reaction CH2CHCH2* + O* → CH2CHCH* + OH* on the Ru(0001) surface
functional: RPBE//rev-vdW-DF2
remark: not checked against measurements
reaction energy (each species adsorbed separately): 0.40 eV

otherwise clean (10-10)-oriented AlN surface, reaction NH2* → NH* + H* (decomposition of an adsorbed fragment; the group's H moves to a surface N atom that is three or more bonds from its site, and its N atom bonds to a surface Al atom that is two bonds from its site) at two bonded surface atoms (Al-NH2 and N-H), surface cell area 1.23 nm²
functional: rev-vdW-DF2//r2SCAN+rVV10
remark: not checked against measurements; the initial surface has a lower form
reaction energy: 0.42 eV

Mo(110) with 3.6 F/nm² on the terrace, etch step *MoO + *F → MoOF(g) (the Mo is an adatom, and takes F from the terrace), surface unit cell of 1.12 nm²
functional: rev-vdW-DF2//r2SCAN+rVV10
remark: not checked against measurements
reaction energy (to the adsorbed products, before desorption): -0.28 eV
reaction energy (to the adsorbed product in its lowest form found): -0.60 eV

reaction chain-C6* → CCCCC* + C* on Ru/Si-terminated CsCl-type RuSi(110), chain-C6: a chain of bare carbon atoms
functional: r2SCAN+rVV10//rev-vdW-DF2
remark: not checked against measurements
reaction energy (each species adsorbed separately): 0.50 eV

reaction CH2C(O)O* + O* → CHC(O)O* + OH* on the Ir(111) surface
functional: RPBE//rev-vdW-DF2
remark: not checked against measurements
reaction energy (each species adsorbed separately): 0.13 eV

amorphous HfO2 with 6.7 OH per nm², reaction C4H10N* + H2O → BuNH2 + OH* at a full inhibitor layer of butylamine (bound by BuNH2 + OH* → C4H10N* + H2O; 4.2 per nm²), 1.19 nm² cell
functional: r2SCAN+rVV10
remark: this method missed its lab check on layers' densities and losses; one patch of a glass that a learned potential made
reaction energy (from the separated reactants to the adsorbed products): -0.87 eV
reaction energy (from the separated reactants to the separated products): -0.13 eV
desorption energy of the gaseous product: 0.74 eV

amorphous SiO2 surface with an OH density of 4.1 nm⁻², reaction [C2H2N3]* + HfCp(NMe2)3 → NMe2* + [C2H2N3]Hf(C5H5)(NMe2)2 (HfCp(NMe2)3 = (cyclopentadienyl)tris(dimethylamido)hafnium) at a full inhibitor layer of 1,2,4-triazole (bound by triazole + OH* → C2H2N3* + H2O; 3.4 per nm²), less one molecule per cell,, 1.45 nm² surface unit cell
functional: optB88-vdW//r2SCAN+rVV10
remark: not checked against measurements; one patch of a glass that a learned potential made; the by-product is still bonded; the slab has a lower form
reaction energy (from the separated reactants to an intermediate that still holds the by-product): -1.18 eV

formation of adsorbed Cp and H from adsorbed cyclopentadiene on the NiSi2(111) slab terminated by silicon
functional: optB88-vdW//rev-vdW-DF2
remark: not checked against measurements
reaction energy (each species adsorbed separately): 0.31 eV